DFT results

Within r²SCAN-D4//ωB97X-D3(BJ), gaseous PtOF (name: fluorooxoplatinum) (remark: the doublet is spin-contaminated, so the true gap may differ much; a ground state's spin is unsure) is found to have an electronic energy of the doublet relative to the quartet of -0.22 eV.

gaseous Ta(NH2)⁺ (quartet, cation of: amidotantalum) was studied in ωB97M-V//ωB97X-D3(BJ) (remark: the doublet is spin-contaminated, so the true gap may differ much; a ground state's spin is unsure), where its electronic energy of the doublet relative to the quartet equals 0.09 eV.